HSE06 hybrid DFT predicts that triclinic Al18Ca3CrO48SiY9 [P1] has a calculated smallest direct band-gap energy E_g,dir of 1.86 eV.

r2SCAN meta-GGA predicts that Ca3MgSi2O8 [P21/c] has an effective mass of electrons of 0.49 m_e.

r2SCAN meta-GGA gives hexagonal BSn3Zr5 [P6_3/mcm] an elastic stiffness constant C11 of 231 GPa, an elastic stiffness constant C12 of 72.8 GPa, an elastic stiffness constant C13 of 54.8 GPa, an elastic stiffness constant C33 of 220 GPa and an elastic stiffness constant C44 of 82.0 GPa.

r²SCAN+rVV10 predicts that monoclinic Bi6Se13Sr4 [P2_1/m] has a Bi 6s electron count per atom (filled states) of 2.0, a Bi 6s-band center vs. VBM (occupied states) of -10.43 eV, a Bi 6p electron count per atom (filled states) of 2.3, a Se 4p electron count per atom (filled states) of 4.8 and a Se 4p-band center vs. VBM (occupied states) of -2.23 eV.

r²SCAN+rVV10 shifted to the HSE06 gap gives C7H7Cl2CuN7 [P-1] a n(589 nm) at 51° from c of 1.66, an index of refraction at 42° to the b-axis for a wavelength of 589 nm of 1.86 and a 589 nm refractive index along an indicatrix axis inclined at 38° to a of 1.93.

r²SCAN+rVV10 gives RbYS2 [R-3m] a valence-band separation E_v1 − E_v2 of 0.00 eV.

r²SCAN+rVV10 gives monoclinic LaRbSe4Ti [P2_1/m] a Ti 3d-band center vs. VBM (occupied states) of -1.77 eV, a Se 4p electron count per atom (filled states) of 4.7 and a Se 4p-band center vs. VBM (occupied states) of -1.66 eV.

r²SCAN+rVV10 gives orthorhombic AlTe3Y4 [Cmmm] a volume-normalized absorption cross section of a small nanosphere in water (400–700 nm) of 20 μm²/μm³ and a volume-normalized absorption cross section of a small nanosphere in water (700–1350 nm) of 11 μm²/μm³.

r2SCAN meta-GGA gives Sc2TaPd9 [P4/mmm] a bare Drude plasma energy of 3.32 eV, a first (lowest) plasmon energy of 9.21 eV, a total solar absorptance of an opaque surface of 44 %, a daylight transmittance of a 10 nm film of 10 %, a hyperbolic bandwidth of 0.00 eV and an average interband dielectric loss factor ε″ over the 800–2500 nm band of 11.

r2SCAN meta-GGA gives cubic LaSc7 [Fm-3m] a plasma frequency of 2.03 eV, an RMS Fermi velocity of 1.67 ×10⁵ m/s and a λ × ρ_0 of 21.6 ×10⁻¹⁶ Ω m².

r²SCAN+rVV10 gives trigonal Ga2Mg2S3Se2 [P-3m1] a shear modulus μ of 24.7 GPa, a Young modulus of 62.2 GPa, a Poisson's coefficient ν of 0.26, a D_calc of 3.83 g/cm^3, an inverse volume compressibility of 39.5 GPa and a universal anisotropy index A^U of 1.4.

r2SCAN meta-GGA gives monoclinic AuLiS2Sr [P2/c] a mean Bader effective charge Q_B of Li of 0.90 e, a mean Bader effective charge Q_B of Sr of 1.55 e, a mean Bader effective charge Q_B of Au of -0.14 e and a mean Bader effective charge Q_B of S of -1.15 e.

r2SCAN meta-GGA predicts that tetragonal Ga16Ir3Y4 [P4/mmm] has a L* (CIELAB colour) of 80, a CIELAB red-green coordinate a* of 1, a CIELAB yellow-blue coordinate b* of 1 and a CIE 1976 a,b chroma of 2.

r²SCAN+rVV10 gives orthorhombic Cl5CsK4 [Immm] a calculated smallest direct band-gap energy E_g,dir of 5.55 eV.

r2SCAN meta-GGA gives orthorhombic Cu3La2Sn [Fmmm] a mean Bader effective charge Q_B of La of 1.48 e, a mean Bader effective charge Q_B of Cu of -0.63 e and a mean Bader effective charge Q_B of Sn of -1.07 e.

r2SCAN meta-GGA gives rhombohedral GaNi16Sr2 [R3m] a (ρλ)_max (worst transport axis) of 21.9 ×10⁻¹⁶ Ω m² and a transport spin polarisation of 67 %.

r²SCAN+rVV10 gives orthorhombic CdCsPuSe3 [Cmcm] a hole mass parallel to the c-axis of 1.0 m_e and a hole eff. mass (a direction) of 3.5 m_e.

r²SCAN shifted to the HSE06 gap gives trigonal MgN6Re2Sr3 [P-3m1] a n(E ⊥ c) at 589 nm of 2.57 and a RI at 589 nm (along c) of 2.45.

r2SCAN meta-GGA gives cementite (iron carbide) a real part of the dielectric function at 633 nm of -3.2 and an Im(ε) at 633 nm of 25.

r2SCAN meta-GGA gives monoclinic AuFSn [C2] an elastic stiffness constant C46 of -1.4 GPa.

r2SCAN meta-GGA predicts that YCoIn5 [P4/mmm] has an incompressibility of 77 GPa.

r2SCAN meta-GGA predicts that tetragonal In2Rh2Zn [P4/mbm] has a mean atomic volume of 17.2 A^3/atom.

r²SCAN+rVV10 shifted to the HSE06 gap gives C8HN4O2Rb [P21/c] a calculated offset of the absorption onset above the band gap of 0.17 eV, a direct absorption onset at α = 10 μm⁻¹ of 2.41 eV, a direct absorption coefficient at 589 nm of 0.00 per μm and an ideal solar conversion efficiency of a 0.5 micron thick PV cell without phonon-assisted absorption of 11.9 %.

r2SCAN meta-GGA predicts that monoclinic Ba2In3Pd2 [C2/m] (remark: metallic, and in good metals electrons carry most of the heat) has a ratio of bulk modulus to shear modulus of 2.53, a speed of longitudinal sound waves of 3.26 km/s, a transverse sound velocity of 1.66 km/s, an average speed of sound of 1.86 km/s, a Debye characteristic temperature of 183 K and a minimum lattice thermal conductivity of 0.40 W/m-K.

r²SCAN+rVV10 gives Rb2TbBiSe4 [P2/m] a mean atomic volume of 31.0 A^3/atom.

r²SCAN+rVV10 gives monoclinic CaK2NpTe4 [P2/m] an effective mass of electrons of 9.00 m_e.

r2SCAN meta-GGA predicts that MnIr2Al4 [R-3m] has a volume magnetization μ_0M of 0.37 T and a spin polarization of the density of states at the Fermi level of -29 %.

r2SCAN meta-GGA predicts that O3-NaO2Sc has an electron effective mass for density of states calculations of 2.8 m_e, an effective density of states at the conduction band edge at room temperature of 1.1e+20 cm^-3, an energy separation to the next conduction band of 1.92 eV, a m_h of 1.8 m_e, a hole DOS mass m_dh of 4.2 m_e and a valence band effective density of states N_v at room temperature of 2.1e+20 cm^-3.

r2SCAN meta-GGA predicts that monoclinic Ir2Si2TaV [Pm] has an energy above the convex hull of 67 meV atom⁻¹, a cohesion energy of 6.81 eV atom⁻¹, a D_calc of 11.33 g/cm^3 and a ΔE_f with SOC of -0.775 eV atom⁻¹.

r2SCAN meta-GGA gives rhombohedral B2Ir5La2 [R-3m] a reflectivity at 450 nm of 51 %, a reflectivity at 550 nm of 53 %, a reflectivity at 633 nm of 53 % and a reflectivity at 650 nm of 52 %.

r²SCAN shifted to the HSE06 gap predicts that monoclinic B5NdO10Zn [P2_1/c] has a 589 nm refractive index along an indicatrix axis inclined at 11° to a of 1.74, a refractive index along the b axis at 589 nm of 1.76 and a n(589 nm) at 52° from c of 1.77.

r2SCAN meta-GGA gives hexagonal B2Ir3Nd [P6/mmm] an interband ε_2 at 3 eV of 17 and an interband ε_2 at 5 eV of 11.